Relaxed structures from a DFT study of interstitial H in amorphous In-Sn-Zn oxide (In:Sn:Zn = 4:1:1)

They can include metastable forms and reference structures, such as a clean host or a free molecule. Learned potentials proposed many of the starting structures, and made any amorphous part.

A periodic cell (HIn40O90Sn10Zn10, charge +1), relaxed in r2SCAN:
151
Lattice="12.619 0 0 0 12.619 0 0 0 12.619" pbc="T T T"
In 11.631 4.786 0.045
O 9.665 7.757 0.108
O 0.437 9.353 0.14
Zn 2.539 0.988 0.294
O 3.638 5.91 0.281
O 11.817 2.725 0.417
O 7.813 10.061 0.361
O 9.511 0.526 0.555
O 11.933 6.707 0.924
O 3.577 9.918 0.878
In 0.001 11.249 0.886
In 2.626 4.244 1.005
O 6.807 5.112 0.97
In 4.022 7.92 1.02
O 9.809 4.772 1.206
O 4.013 0.546 1.461
O 7.146 2.311 1.664
O 4.381 3.356 1.727
Zn 9.867 6.806 1.702
O 10.599 10.842 1.705
O 1.857 2.292 1.776
O 12.069 0.433 2.02
Sn 12.531 2.36 2.269
In 7.587 10.368 2.388
In 3.692 11.303 2.354
Sn 10.064 0.054 2.456
Sn 6.134 4.032 2.507
O 1.335 11.03 2.57
O 1.992 5.239 2.762
In 0.329 6.711 2.752
O 2.191 7.835 2.769
O 8.037 12.401 2.75
O 12.01 4.153 2.907
O 4.933 7.801 2.907
Sn 3.708 1.856 2.988
O 5.657 10.598 2.953
O 9.711 1.915 3.301
In 9.852 4.204 3.332
O 12.217 8.652 3.324
O 9.021 9.212 3.28
O 9.706 6.293 3.467
Sn 7.487 1.604 3.562
O 7.738 3.76 3.837
O 3.058 0.139 3.889
O 5.536 2.129 3.883
In 3.576 6.504 3.934
Sn 1.424 9.369 3.86
O 5.12 5.011 3.97
In 10.804 9.997 4.071
In 0.841 12.482 4.078
O 0.139 1.81 4.222
O 3.282 10.128 4.24
Sn 5.202 9.25 4.388
O 10.481 12.094 4.352
O 2.839 2.88 4.509
In 1.172 4.353 4.491
O 12.527 6.098 4.71
In 8.712 7.652 4.656
O 0.14 10.684 5.013
O 6.958 8.691 5.144
In 10.034 1.345 5.426
O 7.903 1.222 5.505
O 9.946 3.606 5.5
In 4.379 3.815 5.582
O 2.779 5.433 5.623
O 4.475 7.7 5.599
O 1.522 8.38 5.639
O 10.356 8.592 5.785
In 3.559 11.863 5.775
O 7.908 6.288 5.949
O 5.293 10.735 5.859
O 1.554 0.097 6.161
Zn 0.77 1.901 6.191
In 7.961 4.272 6.164
In 12.269 7.591 6.159
O 0.519 3.821 6.387
O 4.406 0.958 6.704
O 6.148 3.442 6.72
O 11.525 1.22 6.793
In 6.35 7.457 6.831
In 11.161 4.365 7.033
In 3.141 8.452 7.028
In 0.58 10.974 7.097
In 6.438 1.359 7.317
O 2.684 10.527 7.308
In 1.754 5.254 7.545
Zn 6.204 10.363 7.475
O 3.531 3.789 7.639
O 12.143 6.084 7.694
O 7.712 9.033 7.807
O 12.215 9.175 7.791
In 9.917 9.033 7.886
O 9.099 4.564 8.038
O 4.987 8.718 8.12
Sn 3.304 1.74 8.178
O 8.241 1.726 8.278
O 1.355 2.124 8.302
O 6.494 5.944 8.257
O 2.102 7.268 8.37
O 10.053 11.003 8.465
O 6.642 11.966 8.515
Sn 12.048 1.395 8.719
O 11.459 3.313 8.834
H 7.511 9.023 8.803
O 0.039 12.087 8.823
In 5.221 4.467 8.909
O 5.094 2.19 9.035
O 9.753 7.332 9.007
In 8.722 12.446 9
Zn 8.249 6.157 9.057
Zn 3.251 10.982 9.094
Zn 0.799 8.499 9.232
In 9.404 3.088 9.489
O 3.083 0.288 9.565
O 1.748 4.822 9.564
Zn 11.231 6.213 9.557
O 10.332 1.078 9.809
O 1.51 10.217 9.945
Zn 11.463 10.924 9.908
O 4.391 6.119 10.115
In 4.916 8.29 10.227
O 6.939 9.238 10.262
Zn 1.324 12.403 10.388
O 4.38 10.41 10.537
In 1.27 3.219 10.64
O 0.009 7.25 10.615
O 0.215 1.502 10.681
In 6.292 11.268 10.666
O 5.858 3.85 10.936
O 10.451 4.942 10.932
In 2.311 6.281 10.896
O 7.648 6.171 11.037
O 10.583 9.523 10.97
O 8.258 12.049 11.019
In 4.84 2.055 11.107
O 3.047 8.096 11.441
O 8.744 2.73 11.478
O 11.481 11.869 11.745
O 5.906 0.472 11.76
In 10.972 1.283 11.821
O 2.948 2.557 11.772
In 2.379 10.014 11.836
In 5.554 5.664 11.926
In 7.777 8.192 11.865
Sn 11.598 8.187 12.087
O 1.107 4.726 12.185
In 8.502 4.687 12.229
O 5.718 7.771 12.292
In 9.594 10.939 12.292
O 1.663 12.033 12.302
In 7.663 1.229 12.531

A periodic cell (HIn40O90Sn10Zn10, charge +1), relaxed in HSE06:
151
Lattice="12.619 0 0 0 12.619 0 0 0 12.619" pbc="T T T"
In 11.659 4.793 0.056
O 9.667 7.724 0.099
O 0.411 9.356 0.151
Zn 2.547 0.973 0.306
O 3.656 5.92 0.284
O 11.857 2.736 0.405
O 7.85 10.041 0.388
O 9.519 0.572 0.534
O 11.943 6.711 0.939
O 3.542 9.902 0.897
In 12.611 11.248 0.9
In 2.644 4.264 1.037
O 6.812 5.082 0.955
In 4.062 7.93 1.013
O 9.833 4.756 1.21
O 4.005 0.528 1.482
O 7.143 2.302 1.662
O 4.379 3.348 1.732
Zn 9.88 6.779 1.701
O 10.58 10.87 1.676
O 1.866 2.302 1.777
O 12.039 0.455 1.966
Sn 12.549 2.348 2.268
Sn 10.06 0.069 2.438
In 7.607 10.383 2.398
In 3.71 11.29 2.365
Sn 6.136 4.016 2.495
O 1.323 11.041 2.591
O 8.041 12.414 2.728
O 1.977 5.259 2.76
In 0.34 6.762 2.757
O 2.18 7.846 2.823
O 12.003 4.104 2.948
O 4.912 7.8 2.912
O 5.67 10.562 2.946
Sn 3.717 1.85 2.991
O 9.703 1.91 3.308
In 9.848 4.199 3.34
O 12.216 8.696 3.328
O 9.02 9.255 3.339
O 9.661 6.284 3.466
Sn 7.492 1.608 3.554
O 7.735 3.752 3.815
O 3.09 0.135 3.903
O 5.545 2.119 3.856
O 5.11 5.003 3.944
In 3.574 6.506 3.938
Sn 1.418 9.385 3.885
In 10.807 10.013 4.112
In 0.89 12.47 4.104
O 0.162 1.76 4.202
O 3.283 10.13 4.237
O 10.466 12.097 4.329
Sn 5.199 9.24 4.389
O 2.848 2.894 4.489
In 1.168 4.383 4.487
O 12.537 6.134 4.693
In 8.716 7.657 4.665
O 0.137 10.7 5.036
O 6.939 8.657 5.14
In 10.019 1.331 5.419
O 7.904 1.196 5.484
O 9.923 3.611 5.509
In 4.377 3.827 5.564
O 2.776 5.433 5.621
O 4.462 7.705 5.599
O 1.504 8.416 5.666
O 10.364 8.583 5.801
In 3.573 11.852 5.785
O 5.292 10.716 5.851
O 7.915 6.298 5.96
O 1.574 0.081 6.169
Zn 0.752 1.898 6.176
In 7.951 4.291 6.17
In 12.276 7.587 6.178
O 0.508 3.837 6.368
O 4.412 0.935 6.719
O 6.152 3.416 6.658
O 11.502 1.247 6.793
In 6.34 7.45 6.828
In 11.149 4.348 7.033
In 3.14 8.445 7.034
In 0.603 10.963 7.11
In 6.437 1.367 7.308
O 2.697 10.517 7.32
Zn 6.21 10.356 7.469
O 3.535 3.79 7.628
In 1.744 5.236 7.551
O 12.126 6.067 7.683
O 7.705 9.018 7.81
O 12.214 9.182 7.805
In 9.912 9.024 7.886
O 9.079 4.541 8.049
O 4.986 8.7 8.122
Sn 3.299 1.737 8.16
O 1.354 2.112 8.246
O 6.474 5.908 8.217
O 8.24 1.686 8.269
O 2.087 7.25 8.342
O 10.032 10.984 8.473
O 6.651 11.953 8.519
Sn 12.052 1.403 8.712
O 11.43 3.302 8.822
H 7.507 9.014 8.797
O 0.027 12.095 8.812
In 5.172 4.493 8.918
O 5.082 2.195 9.01
Zn 8.229 6.143 9.045
O 9.736 7.327 8.989
In 8.724 12.433 9.012
Zn 3.248 10.988 9.114
Zn 0.804 8.488 9.238
O 3.069 0.3 9.546
In 9.382 3.051 9.468
O 1.79 4.808 9.579
Zn 11.214 6.223 9.564
O 10.342 1.082 9.828
Zn 11.448 10.923 9.903
O 1.513 10.219 9.96
O 4.407 6.164 10.121
In 4.923 8.314 10.236
O 6.938 9.242 10.278
Zn 1.319 12.402 10.389
O 4.398 10.418 10.543
O 12.606 7.263 10.626
In 6.298 11.28 10.65
O 0.233 1.527 10.652
In 1.301 3.227 10.681
O 5.759 3.876 10.907
In 2.356 6.271 10.911
O 10.479 4.963 10.969
O 7.648 6.176 11.041
O 10.575 9.53 11.002
O 8.258 12.035 11.019
In 4.839 2.047 11.071
O 8.661 2.786 11.43
O 3.045 8.102 11.436
O 5.935 0.501 11.73
O 11.492 11.868 11.742
In 11.03 1.269 11.831
O 2.96 2.515 11.759
In 5.574 5.67 11.927
In 7.786 8.202 11.867
In 2.348 9.999 11.856
Sn 11.586 8.187 12.093
O 1.142 4.731 12.199
In 8.546 4.721 12.22
O 5.733 7.77 12.297
In 9.595 10.956 12.293
O 1.652 12.023 12.309
In 7.673 1.266 12.521

A periodic cell (In40O90Sn10Zn10), relaxed in r2SCAN:
150
Lattice="12.619 0 0 0 12.619 0 0 0 12.619" pbc="T T T"
In 11.599 4.839 0.135
O 9.661 7.643 0.106
O 0.426 9.365 0.115
Zn 2.457 1.022 0.319
O 3.618 5.914 0.274
O 11.909 2.747 0.387
O 7.872 10.013 0.502
O 9.506 0.565 0.584
O 3.507 9.916 0.887
In 0.005 11.257 0.881
In 2.625 4.248 1.016
O 6.806 5.088 0.999
O 11.932 6.762 0.988
In 3.985 7.929 1.033
O 9.825 4.64 1.249
O 3.967 0.595 1.436
O 7.129 2.25 1.69
O 10.647 10.869 1.69
O 1.846 2.32 1.819
O 4.381 3.366 1.752
O 12.066 0.461 2.004
Zn 9.911 7.285 1.955
Sn 12.515 2.377 2.292
In 3.686 11.346 2.316
Sn 10.071 0.04 2.476
Sn 6.15 3.996 2.531
In 7.622 10.204 2.571
O 1.331 11.041 2.579
O 2.025 5.24 2.788
In 0.366 6.699 2.782
O 2.224 7.827 2.77
O 8.08 12.306 2.835
O 12.028 4.17 2.945
O 4.905 7.819 2.903
O 5.599 10.705 2.878
Sn 3.7 1.866 3.003
O 9.375 8.978 3.045
O 9.714 1.892 3.329
In 9.828 4.236 3.332
O 12.283 8.645 3.32
O 9.698 6.29 3.533
Sn 7.482 1.538 3.579
O 3.062 0.149 3.897
O 5.533 2.092 3.897
O 7.734 3.712 3.855
Sn 1.469 9.364 3.863
O 5.128 4.99 3.977
In 3.63 6.514 3.959
In 10.887 9.982 4.098
In 0.845 12.474 4.098
O 0.137 1.799 4.242
O 7.164 9.035 4.312
Sn 5.216 9.325 4.323
O 3.287 10.153 4.264
O 10.552 12.076 4.365
O 2.844 2.884 4.546
In 1.203 4.37 4.517
In 8.719 7.714 4.709
O 12.57 6.119 4.755
O 0.189 10.652 5.038
In 10.033 1.356 5.429
O 7.91 1.161 5.526
O 9.924 3.634 5.515
In 4.401 3.814 5.6
O 4.656 7.764 5.612
O 1.596 8.353 5.639
O 2.837 5.47 5.654
O 7.655 6.328 5.776
O 10.397 8.599 5.791
In 3.595 11.848 5.778
O 5.329 10.688 5.894
O 1.565 0.077 6.17
Zn 0.782 1.898 6.198
In 7.94 4.34 6.186
In 12.312 7.618 6.212
O 0.542 3.837 6.404
O 4.41 0.938 6.73
O 6.166 3.401 6.694
O 11.512 1.269 6.805
In 11.177 4.367 7.035
In 6.33 7.411 6.998
In 3.206 8.454 7.024
In 0.612 10.963 7.128
O 7.732 8.969 7.183
In 6.451 1.348 7.321
O 2.723 10.524 7.322
Zn 6.378 10.317 7.477
In 1.768 5.261 7.571
O 3.535 3.785 7.652
O 12.156 6.084 7.724
O 12.232 9.186 7.801
In 9.723 9.038 7.852
O 9.133 4.604 8.028
Sn 3.296 1.74 8.188
O 5.003 8.678 8.187
O 8.232 1.754 8.316
O 1.343 2.088 8.253
O 6.565 5.785 8.261
O 2.121 7.273 8.358
O 9.985 10.979 8.491
O 6.664 11.959 8.517
Sn 12.042 1.405 8.73
O 12.609 12.082 8.829
O 11.475 3.335 8.86
In 5.19 4.437 8.982
O 9.728 7.348 9.001
In 8.72 12.477 9.046
O 5.084 2.18 9.058
Zn 8.257 6.151 9.148
Zn 3.273 11.001 9.101
Zn 0.809 8.502 9.232
In 9.408 3.127 9.509
O 3.075 0.31 9.601
O 1.801 4.796 9.594
Zn 11.223 6.244 9.562
O 10.326 1.111 9.836
O 1.513 10.237 9.928
Zn 11.407 10.895 9.907
O 4.425 6.143 10.128
In 4.946 8.325 10.293
O 6.924 9.28 10.336
Zn 1.298 12.392 10.379
O 0.002 7.269 10.616
O 4.358 10.44 10.565
O 0.219 1.506 10.673
In 1.178 3.273 10.722
In 6.287 11.277 10.67
In 2.342 6.281 10.914
O 5.754 3.825 11
O 10.466 4.978 10.962
O 10.539 9.523 11.021
In 4.755 2.015 11.133
O 7.627 6.174 11.074
O 8.252 12.07 11.066
O 3.046 8.108 11.441
O 8.709 2.79 11.479
O 11.462 11.876 11.736
O 5.898 0.479 11.752
O 2.885 2.593 11.81
In 2.362 10.024 11.823
In 10.986 1.29 11.854
In 7.779 8.225 11.91
In 5.558 5.661 11.966
Sn 11.581 8.179 12.098
O 1.081 4.796 12.224
In 8.541 4.754 12.298
O 5.713 7.763 12.347
In 9.574 10.956 12.347
O 1.643 12.05 12.299
In 7.659 1.259 12.511

A periodic cell (In40O90Sn10Zn10), relaxed in HSE06:
150
Lattice="12.619 0 0 0 12.619 0 0 0 12.619" pbc="T T T"
O 9.667 7.652 0.119
O 0.406 9.37 0.123
In 11.619 4.846 0.159
Zn 2.475 1.006 0.331
O 3.639 5.921 0.29
O 11.964 2.754 0.364
O 7.901 9.995 0.526
O 9.516 0.606 0.561
O 3.48 9.905 0.901
In 12.618 11.257 0.89
O 6.811 5.059 0.989
O 11.939 6.769 1.002
In 4.012 7.938 1.031
In 2.646 4.266 1.055
O 9.847 4.577 1.243
O 3.966 0.577 1.461
O 10.631 10.893 1.65
O 7.131 2.244 1.683
O 1.861 2.326 1.824
O 4.383 3.357 1.761
O 12.034 0.482 1.951
Zn 9.923 7.364 1.982
Sn 12.537 2.364 2.285
In 3.701 11.333 2.324
Sn 10.066 0.045 2.456
Sn 6.154 3.982 2.523
In 7.632 10.215 2.58
O 1.327 11.054 2.594
O 2.013 5.259 2.794
In 0.378 6.745 2.786
O 2.218 7.839 2.808
O 8.081 12.314 2.813
O 4.881 7.816 2.909
O 5.602 10.678 2.871
Sn 3.714 1.861 3.01
O 12.026 4.122 2.975
O 9.393 9.019 3.091
O 9.704 1.878 3.335
In 9.827 4.245 3.325
O 12.285 8.685 3.325
O 9.658 6.296 3.509
Sn 7.495 1.543 3.565
O 7.738 3.711 3.832
O 3.1 0.144 3.912
O 5.55 2.087 3.868
Sn 1.468 9.376 3.881
O 5.121 4.983 3.957
In 3.628 6.513 3.963
In 0.905 12.461 4.12
O 0.162 1.747 4.217
In 10.898 9.993 4.157
O 7.155 9.001 4.276
Sn 5.217 9.314 4.318
O 3.291 10.152 4.26
O 10.523 12.066 4.343
O 2.856 2.898 4.531
In 1.199 4.4 4.517
O 12.575 6.151 4.737
In 8.718 7.711 4.713
O 0.194 10.667 5.057
In 10.019 1.339 5.417
O 7.909 1.154 5.504
O 9.908 3.647 5.512
In 4.394 3.834 5.59
O 4.655 7.77 5.616
O 2.835 5.471 5.652
O 1.588 8.375 5.651
O 7.664 6.334 5.795
O 10.398 8.585 5.81
In 3.613 11.835 5.788
O 5.334 10.673 5.877
O 1.591 0.06 6.175
Zn 0.76 1.895 6.177
In 7.932 4.345 6.17
In 12.324 7.615 6.231
O 0.526 3.854 6.387
O 6.166 3.388 6.643
O 4.417 0.918 6.749
O 11.49 1.279 6.797
In 11.156 4.359 7.033
In 6.32 7.407 7
In 3.205 8.444 7.026
In 0.64 10.957 7.139
O 7.717 8.959 7.173
In 6.447 1.359 7.311
O 2.741 10.512 7.33
Zn 6.372 10.315 7.471
O 3.531 3.792 7.649
In 1.752 5.239 7.587
O 12.135 6.069 7.713
In 9.694 9.021 7.85
O 12.259 9.19 7.8
O 9.093 4.572 8.033
Sn 3.288 1.74 8.173
O 1.339 2.072 8.192
O 4.994 8.659 8.194
O 8.227 1.7 8.303
O 6.527 5.782 8.255
O 2.109 7.25 8.325
O 9.964 10.949 8.494
O 6.668 11.941 8.529
Sn 12.042 1.413 8.717
O 11.426 3.317 8.834
O 12.599 12.09 8.815
O 5.066 2.197 9.04
In 5.145 4.466 8.993
O 9.705 7.334 8.979
Zn 8.235 6.127 9.147
Zn 3.271 11.007 9.118
In 8.72 12.45 9.057
Zn 0.822 8.491 9.236
In 9.374 3.078 9.478
O 3.06 0.32 9.578
O 1.802 4.786 9.62
Zn 11.208 6.254 9.573
O 10.334 1.106 9.848
O 1.518 10.241 9.941
Zn 11.398 10.889 9.896
O 4.426 6.171 10.145
In 4.946 8.341 10.303
O 6.913 9.284 10.369
Zn 1.291 12.393 10.378
O 0.234 1.534 10.637
O 12.601 7.288 10.624
O 4.369 10.445 10.576
In 6.288 11.286 10.666
In 1.204 3.28 10.79
In 2.378 6.264 10.941
O 5.68 3.854 10.98
O 10.499 5.011 11.008
O 10.538 9.527 11.042
In 4.764 2.02 11.105
O 7.635 6.182 11.091
O 8.252 12.053 11.068
O 8.626 2.842 11.424
O 3.038 8.11 11.439
O 5.927 0.511 11.725
O 11.476 11.873 11.726
O 2.904 2.559 11.807
In 2.338 10.012 11.838
In 11.042 1.273 11.859
In 7.78 8.231 11.925
In 5.577 5.666 11.975
Sn 11.574 8.181 12.103
O 1.118 4.807 12.257
In 8.579 4.775 12.295
In 9.576 10.961 12.341
O 1.635 12.044 12.304
O 5.719 7.761 12.355
In 7.675 1.291 12.499

A periodic cell (HIn40O90Sn10Zn10, charge +1), relaxed in r2SCAN:
151
Lattice="12.619 0 0 0 12.619 0 0 0 12.619" pbc="T T T"
In 11.634 4.781 0.036
O 9.68 7.734 0.113
O 0.437 9.35 0.137
Zn 2.539 0.983 0.283
O 3.656 5.912 0.292
O 7.814 10.027 0.347
O 11.828 2.723 0.409
O 9.51 0.517 0.539
O 11.948 6.698 0.919
O 3.582 9.917 0.866
In 12.617 11.247 0.881
In 2.63 4.247 1.002
O 6.807 5.126 0.966
In 4.022 7.919 1.01
O 9.814 4.763 1.202
O 4.012 0.543 1.452
O 7.153 2.319 1.659
O 4.389 3.351 1.712
Zn 9.887 6.795 1.711
O 10.594 10.84 1.688
O 1.862 2.288 1.768
O 12.058 0.432 1.998
Sn 12.537 2.352 2.265
In 3.698 11.3 2.346
Sn 10.059 0.047 2.446
In 7.593 10.35 2.385
Sn 6.137 4.035 2.501
O 1.344 11.033 2.561
O 8.029 12.396 2.727
O 1.994 5.24 2.756
In 0.337 6.716 2.752
O 2.2 7.836 2.769
O 12.014 4.14 2.913
O 4.941 7.796 2.888
O 5.66 10.592 2.937
Sn 3.713 1.854 2.98
O 9.041 9.191 3.245
O 9.705 1.905 3.295
In 9.856 4.191 3.33
O 12.226 8.661 3.3
O 9.719 6.277 3.471
Sn 7.488 1.6 3.555
O 7.739 3.758 3.834
O 3.077 0.136 3.89
O 5.54 2.127 3.875
In 3.587 6.507 3.932
Sn 1.428 9.37 3.858
O 5.12 5.005 3.963
In 10.807 9.99 4.066
In 0.867 12.478 4.078
O 0.138 1.79 4.214
O 3.289 10.129 4.235
O 10.463 12.083 4.343
Sn 5.206 9.245 4.377
O 2.84 2.881 4.496
In 1.173 4.357 4.485
In 8.72 7.647 4.644
O 12.534 6.107 4.71
O 0.144 10.687 5.003
O 6.97 8.691 5.091
In 10.034 1.334 5.422
O 7.902 1.21 5.498
O 9.946 3.594 5.498
In 4.377 3.815 5.578
O 2.783 5.434 5.618
O 4.493 7.703 5.593
O 1.519 8.383 5.638
O 10.36 8.593 5.768
In 3.577 11.856 5.78
O 5.31 10.726 5.858
O 7.924 6.298 5.957
O 1.567 0.093 6.162
Zn 0.773 1.892 6.186
In 7.966 4.284 6.161
In 12.262 7.598 6.171
O 0.522 3.81 6.378
O 4.417 0.963 6.698
O 6.151 3.453 6.719
O 11.529 1.208 6.789
In 6.402 7.51 6.862
In 11.165 4.357 7.027
In 3.149 8.438 7.017
In 0.585 10.962 7.09
In 6.447 1.37 7.308
O 2.69 10.517 7.294
Zn 6.34 10.366 7.403
In 1.754 5.251 7.535
O 3.529 3.783 7.633
O 12.147 6.075 7.687
O 7.697 9.028 7.803
O 12.202 9.181 7.791
In 9.821 9.034 7.86
O 9.11 4.567 8.033
O 4.963 8.702 8.14
Sn 3.309 1.73 8.176
O 8.25 1.739 8.272
O 1.361 2.113 8.306
O 6.498 5.955 8.267
O 2.1 7.263 8.367
O 10.043 11.001 8.458
O 6.649 11.985 8.498
Sn 12.051 1.38 8.716
O 11.469 3.301 8.827
O 0.038 12.071 8.82
In 5.231 4.466 8.889
O 5.093 2.194 9.04
Zn 8.258 6.171 9.041
O 9.765 7.334 9.01
In 8.734 12.461 8.993
Zn 3.275 10.953 9.078
Zn 0.792 8.501 9.213
H 7.369 9.111 9.27
O 3.096 0.259 9.546
In 9.416 3.098 9.491
Zn 11.238 6.213 9.545
O 1.714 4.818 9.55
O 10.334 1.08 9.814
O 1.539 10.206 9.935
Zn 11.446 10.899 9.885
O 4.363 6.088 10.116
In 4.859 8.256 10.204
O 6.991 9.235 10.232
Zn 1.335 12.383 10.369
O 4.417 10.391 10.53
In 1.267 3.21 10.627
O 0.018 7.247 10.612
In 6.259 11.342 10.613
O 0.225 1.485 10.677
O 5.894 3.864 10.926
O 10.455 4.935 10.923
In 2.276 6.275 10.884
O 7.654 6.177 11.041
O 10.574 9.509 10.973
O 8.234 12.034 11.006
In 4.847 2.096 11.116
O 3.028 8.084 11.441
O 8.743 2.732 11.475
O 11.478 11.853 11.73
O 5.901 0.501 11.758
In 10.991 1.269 11.822
O 2.946 2.559 11.764
In 2.366 10.006 11.84
In 5.552 5.666 11.916
In 7.792 8.159 11.892
Sn 11.602 8.18 12.084
O 1.115 4.724 12.176
In 8.501 4.683 12.228
O 5.71 7.796 12.228
In 9.587 10.935 12.281
O 1.661 12.028 12.293
In 7.667 1.237 12.53

A periodic cell (HIn40O90Sn10Zn10, charge +1), relaxed in HSE06:
151
Lattice="12.619 0 0 0 12.619 0 0 0 12.619" pbc="T T T"
In 11.663 4.789 0.048
O 9.681 7.701 0.105
O 0.406 9.351 0.153
Zn 2.544 0.968 0.296
O 3.674 5.924 0.294
O 11.869 2.736 0.396
O 7.849 10.006 0.372
O 9.513 0.563 0.514
O 11.956 6.702 0.936
O 3.546 9.901 0.882
In 12.602 11.245 0.899
In 2.648 4.269 1.034
O 6.81 5.099 0.95
In 4.063 7.929 1
O 9.839 4.747 1.208
O 4.003 0.525 1.473
O 7.147 2.313 1.659
O 4.386 3.346 1.718
Zn 9.901 6.768 1.711
O 10.569 10.869 1.657
O 1.869 2.299 1.77
O 12.021 0.459 1.935
Sn 12.554 2.34 2.264
Sn 10.052 0.062 2.427
In 7.613 10.367 2.392
In 3.715 11.287 2.356
Sn 6.138 4.023 2.49
O 1.33 11.046 2.582
O 8.031 12.411 2.706
O 1.976 5.261 2.753
In 0.345 6.767 2.76
O 2.187 7.849 2.824
O 4.917 7.793 2.889
O 5.672 10.555 2.926
Sn 3.721 1.849 2.982
O 12.005 4.091 2.955
O 9.696 1.903 3.3
In 9.85 4.187 3.341
O 12.222 8.707 3.308
O 9.041 9.24 3.31
Sn 7.491 1.606 3.549
O 9.675 6.27 3.47
O 5.547 2.118 3.849
O 7.735 3.753 3.813
O 3.111 0.131 3.903
O 5.108 4.999 3.937
In 3.583 6.51 3.937
Sn 1.422 9.386 3.885
In 10.811 10.009 4.115
In 0.922 12.466 4.108
O 0.158 1.737 4.193
O 3.29 10.131 4.231
O 10.451 12.089 4.318
Sn 5.202 9.232 4.373
O 2.848 2.894 4.477
In 1.168 4.388 4.482
O 12.542 6.142 4.696
In 8.727 7.653 4.655
O 0.144 10.704 5.029
O 6.947 8.645 5.078
In 10.021 1.323 5.414
O 7.903 1.185 5.478
O 9.923 3.598 5.507
In 4.375 3.826 5.56
O 2.778 5.433 5.616
O 4.475 7.709 5.589
O 1.501 8.419 5.666
O 10.371 8.587 5.788
O 5.314 10.704 5.846
In 3.595 11.842 5.79
O 7.94 6.308 5.972
O 1.59 0.079 6.172
Zn 0.752 1.889 6.173
In 7.955 4.304 6.172
In 12.27 7.596 6.193
O 0.509 3.825 6.358
O 4.425 0.936 6.713
O 6.155 3.425 6.657
O 11.505 1.233 6.791
In 6.397 7.505 6.862
In 11.152 4.34 7.03
In 3.149 8.429 7.025
In 0.612 10.951 7.105
In 6.449 1.378 7.299
O 2.707 10.507 7.307
Zn 6.358 10.367 7.39
In 1.743 5.231 7.541
O 3.533 3.782 7.619
O 12.131 6.058 7.678
O 7.691 9.014 7.789
O 12.21 9.188 7.807
In 9.805 9.023 7.86
O 9.094 4.542 8.044
O 4.959 8.671 8.143
Sn 3.304 1.724 8.156
O 6.482 5.912 8.222
O 8.253 1.701 8.263
O 1.36 2.1 8.252
O 2.084 7.243 8.34
O 10.024 10.982 8.463
O 6.664 11.978 8.496
Sn 12.056 1.388 8.711
O 11.442 3.29 8.818
O 0.028 12.079 8.811
In 5.181 4.491 8.897
O 5.08 2.198 9.012
Zn 8.24 6.155 9.029
O 9.747 7.328 8.996
In 8.743 12.449 9.003
Zn 3.275 10.961 9.1
Zn 0.801 8.491 9.22
H 7.363 9.103 9.289
O 3.085 0.273 9.53
In 9.396 3.061 9.474
O 1.756 4.801 9.564
Zn 11.223 6.224 9.551
O 10.346 1.084 9.837
Zn 11.434 10.892 9.877
O 1.546 10.208 9.953
O 4.375 6.131 10.12
In 4.861 8.28 10.211
O 6.997 9.23 10.239
Zn 1.332 12.38 10.37
O 4.448 10.4 10.529
O 0.001 7.259 10.625
In 6.268 11.36 10.595
O 0.244 1.508 10.65
In 1.296 3.217 10.668
O 5.791 3.887 10.895
In 2.315 6.266 10.894
O 10.483 4.959 10.961
O 7.653 6.184 11.045
O 10.566 9.512 11.002
O 8.236 12.014 10.999
In 4.841 2.085 11.076
O 8.654 2.795 11.425
O 3.024 8.092 11.432
O 5.934 0.533 11.726
O 11.488 11.847 11.727
In 11.053 1.25 11.836
O 2.956 2.516 11.754
In 5.568 5.672 11.915
In 7.801 8.167 11.893
In 2.323 9.986 11.866
Sn 11.588 8.177 12.09
O 1.151 4.732 12.19
In 8.547 4.722 12.221
O 5.723 7.799 12.227
In 9.586 10.951 12.278
O 1.647 12.017 12.302
In 7.676 1.283 12.521
